DFT results

Compound & System & Method & Remark & Result \\
\hline
gas-phase oxidative addition Ru(chd)(CO)2 + Si2H6 → Ru(SiH3)2(chd)(CO)2 & chd: 1,3-cyclohexadiene & ωB97M-V//ωB97X-D3(BJ) & this method missed its lab check on transition metals' reaction enthalpies; the path may end in a higher isomer of the product & ΔH$_{rxn}$ at 298 K -158.2 kJ/mol; reaction Gibbs energy Δ$_{r}$G at 100 °C and 1 bar -89.1 kJ/mol; reaction Gibbs energy Δ$_{r}$G at 200 °C and 1 bar -70.4 kJ/mol; reaction Gibbs energy Δ$_{r}$G at 300 °C and 1 bar -51.9 kJ/mol; reaction Gibbs energy Δ$_{r}$G at 400 °C and 1 bar -33.5 kJ/mol \\
gas-phase reaction WO2 → WO + O & - & r2SCAN-D4//PBE0-D3(BJ) & not checked against measurements; spin-orbit coupling is treated only roughly; a ground state's spin is unsure & enthalpy of reaction at 298 K 706.6 kJ/mol \\
the gas-phase reaction B(nBu)Cl2 → BHCl2 + C4H8 & C4H8: 1-butene & ωB97M(2)//PBE0-D3(BJ) & not checked against measurements & enthalpy of reaction at 298 K 137.4 kJ/mol \\
the gas-phase reaction Si(CH3)3(OCH3) + Si(CH3)(OSiH3)3 → Si(CH3)4 + Si(OCH3)(OSiH3)3 & second reactant: a molecular model of a methyl; surface modeled: a low-k organosilicate & CCSD(T)//ωB97X-D3(BJ) & not checked against measurements & ΔH$_{rxn}$ at 298 K -5.4 kJ/mol \\
gas-phase reaction cyclo[CH2CH2CH2CH2CHCH] → chd + H2 & chd: 1,3-cyclohexadiene & rev-vdW-DF2//PBE0-D3(BJ) & not checked against measurements & enthalpy of reaction at 298 K 98.9 kJ/mol \\
gas-phase reaction Mn(iPr-amd)2 + HF → MnF(iPr-amd) + HiPr-amd & iPr-amd: N,N'-diisopropylacetamidinato & ωB97M-V//PBE0-D3(BJ) & not checked against measurements & enthalpy of reaction at 298 K -0.9 kJ/mol; Gibbs free energy of reaction at 298 K and 1 bar -18 kJ/mol; Gibbs free energy of reaction at 500 K and 1 bar -32 kJ/mol; Gibbs free energy of reaction at 700 K and 1 bar -45 kJ/mol \\
gas-phase reaction Al(N(CH3)2)2(acac) → Al(CH3C(O)CHC(CH2)O)(N(CH3)2) + HN(CH3)2 & acac: acetylacetonate & CCSD(T)//PBE0-D3(BJ) & not checked against measurements & enthalpy of reaction at 298 K 166.4 kJ/mol \\
gas-phase reaction HCl + Si(OH)(OSiH3)3 → H2O + SiCl(OSiH3)3 & second reactant: a molecular model of a lone silanol; surface modeled: silica & PBE0-D3(BJ)//ωB97X-D3(BJ) & not checked against measurements & ΔH$_{rxn}$ at 298 K 8.3 kJ/mol \\
gas-phase reaction cyclo[C(CCH)CHCHCHCHCH] → cyclo[C(CCH)CHCCCHCH] + H2 & - & r2SCAN+rVV10//PBE0-D3(BJ) & not checked against measurements & enthalpy of reaction at 298 K 397.6 kJ/mol \\
gas-phase reaction Al(CH3CH(CH2)CH3)2Cl → Al(CH3CH(CH2)CH3)(CH3)Cl + CH3CHCH2 & - & ωB97M(2)//PBE0-D3(BJ) & not checked against measurements & enthalpy of reaction at 298 K 81.7 kJ/mol \\
exchange reaction TiF$_{4}$(g) + BH$_{3}$(g) → TiHF$_{3}$(g) + BH$_{2}$F(g) & - & PW6B95-D3(BJ)//ωB97X-D3(BJ) & not checked against measurements & ΔH$_{rxn}$ at 298 K 42.1 kJ/mol \\
gas-phase reaction MoOCl → MoO + Cl & - & PBE0-D3(BJ) & - & enthalpy of reaction at 298 K 459.5 kJ/mol; reaction entropy change, ΔS$_{r}$, at 298 K and 1 bar 106 J/(mol K) \\
the gas-phase reaction Bi(OiPr)3 → Bi(OH)(OiPr)2 + propene & - & PBE0-D3(BJ) & not checked against measurements & enthalpy of reaction at 298 K 69.5 kJ/mol; ΔS(298 K, 1 bar) for the reaction 204 J/(mol K) \\
the gas-phase reaction Cd(NEt2)2 → Cd(NHEt)(NEt2) + C2H4 & - & ωB97M-V//PBE0-D3(BJ) & not checked against measurements & enthalpy of reaction at 298 K 83.2 kJ/mol; Gibbs free energy of reaction at 298 K and 1 bar 33 kJ/mol; Gibbs free energy of reaction at 500 K and 1 bar -3 kJ/mol; Gibbs free energy of reaction at 700 K and 1 bar -38 kJ/mol \\
gas-phase reaction La(OEt)3 → LaH(OEt)2 + MeCHO & - & r2SCAN-D4//PBE0-D3(BJ) & not checked against measurements & enthalpy of reaction at 298 K 246.9 kJ/mol \\
the gas-phase reaction Al(CH3CH(CH3)O)(CH3)2 + B(OH)(OSiH3)2 → Al(OB(OSiH3)2)(CH3CH(CH3)O)(CH3) + CH4 & second reactant: a molecular model of boron's hydroxyl; surface modeled: silica & r2SCAN-D4//ωB97X-D3(BJ) & not checked against measurements; the new group bends back onto the metal, which a surface may not allow & ΔH$_{rxn}$ at 298 K -174.9 kJ/mol \\